{"compound": "largely disordered VZr deposited on ZrO₂, with 4.5 interfacial O atoms per nm²", "method": "r2SCAN", "remark": "a learned potential made the glass", "separated-electrode WF [eV]": 3.656}
{"compound": "sulfur occupying the arsenic site at the boundary between the In₀.₅Al₀.₅As layer and the underlying In₀.₅Ga₀.₅As(001)", "system": "1.44 × 10¹⁴ atoms per square centimeter", "method": "r2SCAN", "energy at the As site in bulk In₀.₅Ga₀.₅As relative to the main interface site [eV]": -0.02, "relative energy ΔE (substituting for As in In₀.₅Ga₀.₅As atomic layer 7, main interface site = 0) [eV]": -0.01, "energy on the As site in the third In₀.₅Ga₀.₅As atomic layer relative to the main interface site [eV]": 0.04, "energy on the As site in the first atomic layer of In₀.₅Ga₀.₅As relative to the main interface site [eV]": 0.00, "ΔE (substituting for As in In₀.₅Al₀.₅As atomic layer 2, relative to the main interface site) [eV]": 0.01, "energy at the As site in bulk In₀.₅Al₀.₅As relative to the main interface site [eV]": 0.06}
{"compound": "K(110) on Pd2Si(0001) (Fe2P structure)", "method": "r²SCAN+rVV10", "separation work [J m⁻²]": 1.23, "interfacial work of adhesion (bounded above by 2γ of the metal) [J m⁻²]": 0.26, "contact angle [°]": 0, "interlayer distance at the interface [angstrom]": 2.50}
{"compound": "Hf₀.₉Si₀.₁O₂ in contact with Si₃Ge", "method": "r2SCAN", "remark": "a learned potential made the glass; this method failed its lab check", "mass density of the insulator [g/cc]": 8.129, "ε_inf (insulator)": 3.819}
{"compound": "P21/m Pt6Si5(001) on Imma Zn2SnO4(101) [spinel (111)]", "method": "r²SCAN+rVV10", "remark": "this method failed a lab check: work of separation", "ideal work of separation (W_sep) [J m⁻²]": 1.97}
{"compound": "β′-NbRu(101) grown on tetragonal AgInSe₂(110)", "method": "r²SCAN+rVV10", "remark": "this method failed a lab check: work of separation", "ideal work of separation (W_sep) [J m⁻²]": 2.00}
{"compound": "trigonal Sb₂Te(0001)/trigonal SnS₂(0001) interface", "method": "r²SCAN+rVV10 with HSE06 band edges", "remark": "this method failed a lab check: a barrier's change between two metals on one substrate", "n-SBH [eV]": 0.25, "p-SBH [eV]": 2.04}
{"compound": "InAlP₂(001)/Ti₂Ga interface", "method": "r2SCAN", "γ_int [J m⁻²]": -0.03}
{"compound": "KNbO₃/SrHf₀.₅Sn₀.₅O₃, coherently strained to (001)-oriented SrHf₀.₅Sn₀.₅O₃", "method": "a dielectric-dependent hybrid+SOC", "remark": "this method failed a lab check: barrier for electrons", "conduction band offset ΔEc (positive if lower in KNbO₃) [eV]": 3.128}
{"compound": "orthorhombic CuTe(001)/tetragonal PbTiO₃(100) interface", "method": "r²SCAN+rVV10 with HSE06 band edges", "remark": "this method failed a lab check: a barrier's change between two metals on one substrate", "n-SBH [eV]": 1.82, "p-SBH [eV]": 1.04}
{"compound": "tetragonal Ba₂OTe(001) on top of orthorhombic SrCO₃(101)", "method": "r²SCAN+rVV10 with HSE06 band edges", "valence band offset ΔEv (positive if lower in SrCO₃) [eV]": 2.86, "conduction band offset ΔEc (positive if lower in SrCO₃) [eV]": -1.12}
{"compound": "NiSi2 on AlGaN2(10-10)", "method": "r2SCAN", "γ_int [J m⁻²]": 1.39}